{"compound": "Au", "space_group": "Fm-3m, #225", "system": "freestanding 1.19-nm-thick (111)-oriented thin film, 5 atomic layers thick, [10-1] transport direction, T = 300 K", "method": "RPBE on rescaled r2SCAN geometries", "remark": "not checked against measurements", "ballistic electrical conductance per unit transverse length [G₀/nm]": 14.1, "specific ballistic conductance G_b/A [×10¹⁵ S/m²]": 0.900, "ballistic conductance per unit area normalised by its bulk value": 1.03, "conductivity relative to bulk at the same constant relaxation time": 0.998}
{"compound": "the gas-phase dissociative ionization e⁻ + Ni(OAc)2 → Ni(OAc)⁺ + OAc + 2 e⁻", "method": "PBE0-D3(BJ)//ωB97X-D3(BJ)", "remark": "not checked against measurements; a ground state's spin is unsure", "minimum energy thermochemically required for the reaction at 0 K [eV]": 11.90}
{"compound": "TiSi2", "space_group": "Cmcm", "system": "Ti vacancy", "method": "r2SCAN", "remark": "this method missed its lab check on diffusion in compounds; a lower path may exist", "migration energy along a [eV]": 4.23, "activation energy for diffusion along a (formation + migration), stoichiometric crystal at 300 °C [eV]": 5.13, "b-axis migration barrier [eV]": 6.63, "b-axis diffusion activation energy, E_f + E_m, stoichiometric crystal at 300 °C [eV]": 7.53, "migration energy E_m (∥ c) [eV]": 4.30, "c-axis diffusion activation energy Q, E_f + E_m, stoichiometric composition at 300 °C [eV]": 5.20}
{"compound": "bcc Mo Σ3 (111)[1-10] symmetric tilt grain boundary containing In solute", "system": "one segregated atom for every 0.69 nm² of boundary", "method": "r2SCAN", "remark": "not checked against measurements", "segregation energy to the free surface, referenced to a substitutional solute in bulk Mo, without solute migration to another surface site after cleavage (negative favours segregation) [eV]": -2.26}
{"compound": "Cl-terminated Si(100)-(2×1) (one Cl per dimer atom)", "system": "etch step (*Si)2(*SiCl)SiCl + H2O(g) + H2O(g) → (*Si)2(*SiCl)Si(OH) + HCl(g) + H2O(g) (H2O replacing Cl, with a second H2O as the proton's relay), supercell cross-section 1.18 nm²", "method": "transition-state theory on HSE06-D3(BJ)//r2SCAN+rVV10", "remark": "r2SCAN+rVV10 missed its lab check on barriers; the products lie above the transition state", "log10(k/s⁻¹) for barrier crossing from the adsorbed state at 25 °C": 8.7, "log10(k/s⁻¹) for barrier crossing from the adsorbed state at 250 °C": 10.2, "log10(k/s⁻¹) for barrier crossing from the adsorbed state at 600 °C": 11.1}
{"compound": "fcc/C40 interface with Cu(111) ∥ NbSi2(0001)", "system": "stacking from bottom to top, 4:1 coincidence cell, strain ≤ 2.7%, close-packed rows rotated by 28° from one crystal to the next", "method": "PBEsol + Landauer transport", "remark": "the same calculation in r2SCAN missed its lab check on sharp joins of pure metals; an idealized interface", "areal resistance [fΩ m²]": 4.73, "mean electron reflectivity seen from the lower Cu [%]": 86.5, "mean electron reflection probability for incidence from the upper NbSi2 [%]": 56.5, "G/A (Landauer) [×10¹⁵ S/m²]": 0.1512}
{"compound": "surface step Al(CH3)3Cl* + Cu* ⟶ Al(CH3)2Cl* + Cu(CH3)* on θ-CuAl2(001) terminated by Al", "method": "rev-vdW-DF2", "remark": "this method puts whole depositions too far uphill; the surface itself rearranges", "reaction energy at infinite separation of the adsorbed species [eV]": -0.41}
{"compound": "β-Si3N4", "space_group": "P63/m, #176", "system": "Ti dopant on a Si site, minimum-energy configuration at every charge state", "method": "HSE06", "remark": "not checked against measurements", "(2-/-) charge transition level above the VBM [eV]": 5.40, "pressure coefficient of ε(-1/-2) − E_V [meV/GPa]": 12, "pressure coefficient of E_C − ε(-1/-2) [meV/GPa]": 2}
{"compound": "crystalline InGaZnO4 (R3m) at a substitutional Ge doping level of 1.4×10²¹/cm³ (Zn-site fraction 11.1%)", "system": "crystalline, Ga and Zn in distinct layers, ordered neutral dopants, lattice constants fixed at pristine r2SCAN values, SOC neglected", "method": "HSE06 on r2SCAN geometries", "remark": "not checked against measurements", "v_doped/v_undoped (band velocity at the Fermi surface, supercell folding corrected)": 1.09, "spectral weight retained by the unfolded band at E_F [%]": 93, "Ge-projected weight of the band at E_F [%]": 2.8, "site-projected band weight at the Fermi surface (replaced atom, before doping) [%]": 1.2}
{"compound": "pristine tungsten (110) substrate", "system": "Cl atom (bonded to Mo, and to W of the surface; one of 2 alike) of intact adsorbed MoCl5, coverage = 0.88/nm2", "method": "RPBE ΔSCF on r2SCAN+rVV10 geometries", "remark": "not checked against measurements; may be in another magnetic state; at best metastable, as a reacted form is lower", "chemical shift of the chlorine 2p3/2 binding energy relative to chlorine bonded to hydrogen in HCl vapour, corrected by adding the work function of the adsorbate-free surface [eV]": -4.00}
{"compound": "P21/c HfO2 with 3.12% of the cations replaced by Ba, charge-balanced by O vacancies at 1.56% site concentration", "system": "epitaxially strained to the (111) plane of the polar phase at -2% biaxial strain, in its own lowest-energy orientation, single Hf31BaO63 SQS", "method": "r2SCAN+rVV10", "remark": "not checked against measurements; the monoclinic phase is strongly distorted", "calculated energy gap (counting any defect levels) [eV]": 4.7}
{"compound": "amorphous TiO2 surface with an OH density of 4.1 nm⁻²", "system": "reaction O-H* + Ru(EtCp)(NC4H4) → O-Ru(EtCp)* + pyrrole (Ru(EtCp)(NC4H4) = (ethylcyclopentadienyl)(pyrrolyl)ruthenium), 1.46 nm² surface unit cell, gas-phase pressure of 10 Pa", "method": "transition-state theory on rev-vdW-DF2//r2SCAN+rVV10", "remark": "this method missed its lab check on sticking probabilities; one patch of a glass that a learned potential made; with estimated vibrations", "log₁₀ of the net reaction rate per surface site (s⁻¹) at 150 °C, side reactions ignored": 2.0, "log₁₀ of the net reaction rate per surface site (s⁻¹) at 250 °C, side reactions ignored": 3.0, "log₁₀ of the net reaction rate per surface site (s⁻¹) at 350 °C, side reactions ignored": 2.3, "log₁₀ of the net reaction rate per surface site (s⁻¹) at 450 °C, side reactions ignored": 1.7}
{"compound": "Lu3NiGa5", "space_group": "P-62m", "system": "r2SCAN structure", "method": "HSE06 + Boltzmann transport with a constant mean free path", "remark": "not checked against measurements", "orbital contribution to the transverse MR ratio (3-axis avg., B·λ = 100 T·nm) [%]": 2.5, "orbital contribution to the transverse MR ratio (3-axis avg., B·λ = 1000 T·nm) [%]": 72, "orbital magnetoresistance with field parallel to current (average of three axes, B times mean free path = 100 T nm) [%]": 1.0, "orbital magnetoresistance with field parallel to current (average of three axes, B times mean free path = 1000 T nm) [%]": 19}
{"compound": "AlN(10-10), with one F on each top Al and one H on each top N, after replacing 2.2 N per nm² by 3 F each", "system": "0.93 nm^2 surface supercell", "method": "r2SCAN+rVV10", "remark": "a rebuilt layer, which a real surface needn't reach; from a provisional projection", "mean ICOHP of the intact Al–N back bonds before modification, for surface Al bonded to 1 F of the added atoms [eV]": -5.55, "back-bond strength as mean ICOHP after modification, intact Al–N bonds of surface Al bonded to 1 added F [eV]": -5.80}
{"compound": "TaSi2", "space_group": "P6222", "system": "randomly placed interstitial O atoms, 5.8 per 100 lattice sites", "method": "PBEsol", "remark": "the interstitials may not be on their most stable site", "atomic RMSD from ideal lattice sites [Å]": 0.15, "largest principal strain against the perfect crystal at equal volume (in any cell, uncertain by up to 2 points) [%]": 0.4, "mean number of silicon neighbours around an interstitial": 2.1, "mean number of tantalum neighbours around an interstitial": 0.8}
{"compound": "intermetallic IrAl", "space_group": "Pm-3m, #221", "method": "PBEsol + non-self-consistent spin-orbit coupling on rescaled r2SCAN geometries", "remark": "not checked against measurements", "bulk ballistic G/A along [011] (T = 300 K) [×10¹⁵ S/m²]": 0.307}